Calculated properties

## Al5 In1 Sb6 (space group No. 21)
optPBE-vdW results
formation energy: -0.21 eV/atom

## Mn3 V1 (space group No. 221)
WC results
lowest optical phonon at the zone centre (negative if imaginary): 155.6 cm⁻¹

## C1 Hf1 Zr1 (space group No. 31), lattice parameters set to HfTiC values
DFT-r2SCAN results
density of states within about 0.2 eV of the Fermi level: 0.578 states/eV per atom
resistivity times mean free path, ρλ (mean over directions): 11.68 10⁻¹⁶ Ω m²

## Ti3 W1 (space group No. 71)
SevenNet-0 (machine-learned potential) results
volume: 16.6 Å³/atom

## Be1 Cd1 Se2 (space group No. 8), under biaxial strain of -1.5% in the (010) plane
DFT-PBEsol results
static dielectric constant: 9.9

## Ag2 Au1 Nb1 (space group No. 139)
DFT-PBEsol results
lowest optical phonon at the zone centre (negative if imaginary): 112.9 cm⁻¹

## Fe2CrCSn (space group P4/mmm), +1.5% uniaxial strain along [001]
DFT-r2SCAN results
volume: 12.5 Å³/atom

## Ga1 Ti2 Zn1 (space group No. 139)
LAK results
density of states within about 0.2 eV of the Fermi level: 0.825 states/eV per atom
mean Fermi velocity: 3.028 10⁵ m/s